| Formula | Symmetry | lab value | Functional | Result |
|---|---|---|---|---|
| Hg2Ge2B4O11 | No. 1 | - | GGA-PBE | average volume per atom 24.2 A^3/atom |
| TlLu2AsSe2 | No. 164 | - | HSE | calculated energy band gap 0.75 eV |
| Rb2Gd3AsS4 | No. 160 | - | GGA-PBE | total magnetic moment per atom 0.00 μB per atom |
| LiAlS2 | No. 141 | - | r²SCAN | formation energy from the elements -1.33 eV atom⁻¹ |
| NaGaTi2O6 | No. 38 | - | r²SCAN | formation energy from the elements -2.79 eV atom⁻¹ |
| AgBiTe2 | P63mc | AgBiTe2 (rocksalt (B1), Fm-3m): band gap 0.3 eV | HSE | calculated smallest direct gap 1.14 eV |
| NiFeGaO4 | No. 74 | - | GGA-PBE | maximum local magnetic moment 3.41 μB; saturation magnetization 0.48 T; energetic preference for ferromagnetism over the lowest-lying alternative ordering -260 meV per magnetic atom |
| Bi2CoFeO6 | P4mm | - | r2SCAN+U | total magnetic moment per atom 0.00 μB per atom |